At the ωB97M-V without VV10//ωB97X-D3(BJ) level, gaseous RuF3 (name: ruthenium trifluoride) shows an electric dipole moment of 2.58 D.
According to RPBE-D3//r²SCAN+rVV10, MgCp2 adsorbed on fluorinated monoclinic ZrO2(-111), with 18.0 F per nm² (coverage 0.75 per nm², intact) (remark: not checked against measurements; partly dissociated, with a bond stretched by over 18%; the surface is metastable, as it has a lower form; a bond of the surface opens) has an adsorbate binding energy Eb (more negative = stronger binding) of -0.59 eV.
According to LAK on r²SCAN geometries, an O vacancy holding two H (charge +1; as two H on metals; the missing O was bonded to 2 In and 1 Ga; nearest metals Ga at 1.7 Å, In at 2.0 Å, In at 2.4 Å, Ga at 3.3 Å and Zn at 3.9 Å) in amorphous InGaZnO4 with a low mass density of 4.75 g cm⁻³ (remark: not checked against measurements; a learned potential made the glass; the structure isn't a minimum in HSE06; this form is never the stable one in HSE06) has an rms width of the whole ESR spectrum from In, Ga and H hyperfine coupling of 29.0 mT, a standard deviation of the full EPR spectrum due to In, Ga and H hyperfine splittings excluding the largest-contributing nucleus of 21.5 mT and a spin-density participation ratio normalised to a cell of about 170 atoms of 0.023.
At the RPBE//rev-vdW-DF2 level, the reaction iPr-dad* → CH3CH(CH3)NCHCH* + CH3CH(CH3)N* on Si-terminated NiSi2(111) (iPr-dad: 1,4-diisopropyl-1,4-diazabutadiene) (remark: not checked against measurements) shows a reaction energy relative to isolated adsorbed species, without coadsorbate interactions of 0.41 eV.